{"formula": "isolated slab with 6 metal-atom layers built from bulk P21/c ZrO₂ in the (111) orientation", "case": "without passivation, 1 Al at Zr sites and 1 H interstitials per 49 Å² cell, dopants in the second cation layer", "xc": "r2SCAN+rVV10", "remark": "not checked against measurements", "average bond-vector change from doping in cation layer 1, counting from the doped side [Å]": 0.15, "average bond-vector change from doping in cation layer 2, counting from the doped side [Å]": 0.27, "average bond-vector change from doping in cation layer 3, counting from the doped side [Å]": 0.11, "average bond-vector change from doping in cation layer 4, counting from the doped side [Å]": 0.05, "average bond-vector change from doping in cation layer 5, counting from the doped side [Å]": 0.02, "average bond-vector change from doping in cation layer 6, counting from the doped side [Å]": 0.01}
{"formula": "a free-standing (-111) film of 6 cation layers cut from monoclinic (P21/c) HfO2", "case": "bare, doped with 1 Ba for Hf and 1 O vacancy per 44 Å² cell, dopants in the second cation layer", "xc": "r2SCAN+rVV10", "remark": "not checked against measurements", "average bond-vector change from doping in cation layer 1, counting from the doped side [Å]": 0.76, "average bond-vector change from doping in cation layer 2, counting from the doped side [Å]": 0.83, "average bond-vector change from doping in cation layer 3, counting from the doped side [Å]": 0.21, "average bond-vector change from doping in cation layer 4, counting from the doped side [Å]": 0.05, "average bond-vector change from doping in cation layer 5, counting from the doped side [Å]": 0.02, "average bond-vector change from doping in cation layer 6, counting from the doped side [Å]": 0.01}
{"formula": "free-standing (111) slab of polar orthorhombic (Pca21) Hf₀.₅Zr₀.₅O₂ with 6 cation layers", "case": "polar axis c, Hf and Zr in alternate planes, with 1 × (OH⁻ added on the positive face and H⁺ added on the negative face), doped with 1 La for Hf and 1 interstitial H per 45 Å² cell, dopants in the middle layers", "xc": "r2SCAN+rVV10", "remark": "not checked against measurements", "average bond-vector distortion on doping, cation layer 1 counted from the P⁺ face [Å]": 0.01, "average bond-vector distortion on doping, cation layer 2 counted from the P⁺ face [Å]": 0.02, "average bond-vector distortion on doping, cation layer 3 counted from the P⁺ face [Å]": 0.10, "average bond-vector distortion on doping, cation layer 4 counted from the P⁺ face [Å]": 0.22, "average bond-vector distortion on doping, cation layer 5 counted from the P⁺ face [Å]": 0.07, "average bond-vector distortion on doping, cation layer 6 counted from the P⁺ face [Å]": 0.02}
{"formula": "a free-standing (101) film of 6 cation layers cut from tetragonal (P42/nmc) ZrO2", "case": "indexed on a 3.6 × 3.6 × 5.2 Å cell, bare, doped with 1 Sn for Zr per 45 Å² cell, dopants in the outermost cation layer", "xc": "r2SCAN+rVV10", "remark": "not checked against measurements", "average bond-vector change from doping in cation layer 1, counting from the doped side [Å]": 0.18, "average bond-vector change from doping in cation layer 2, counting from the doped side [Å]": 0.09, "average bond-vector change from doping in cation layer 3, counting from the doped side [Å]": 0.03, "average bond-vector change from doping in cation layer 4, counting from the doped side [Å]": 0.01, "average bond-vector change from doping in cation layer 5, counting from the doped side [Å]": 0.01, "average bond-vector change from doping in cation layer 6, counting from the doped side [Å]": 0.04}